Calculated properties

Calculations on LaPdP [P6₃/mmc] with r²SCAN+SOC (remark: doubtful: it includes the strain energy of another functional's geometry) yield a formation energy of -1.45 eV/atom.
With HISS, we obtain for a (11-20) slab of CsNiBr₃ [P6₃/mmc] (14.8 Å thick film) a magnetic moment of 0.40 μB per atom.
With DFT-r2SCAN, we obtain for GaAl₃BAs₅ [R3m] a calculated electronic band gap of 0.46 eV.
Calculations on CsYSnCl₆ [P312] with SevenNet-0 (machine-learned potential) yield a formation energy of -1.92 eV/atom.